DFT results

r2SCAN gives Si-site Al at the symmetric tilt grain boundary with (114) boundary plane and [1-10] tilt axis in C11b MoSi2 (on the Si site under the strongest compression, 1 solute/0.81 nm²) (remark: not checked against measurements) a segregation energy from a substitutional site in bulk MoSi2 (negative if bound) of 0.13 eV.
r2SCAN predicts that Cu replacing Si at the coincidence heterointerface of the tetragonal polymorph of MoSi2, (110) face, and the Ti-terminated (111) face of TiN (0.71 nm² of interface per solute atom, surface cell ratio 4:9, relative rotation 0.1°, residual TiN strain 0.9% / 0.6%) (remark: not checked against measurements; an idealized interface, with no sites tried inside the TiN) has a segregation energy from a substitutional site in bulk MoSi2 (negative if bound) (most stable site) of -0.35 eV.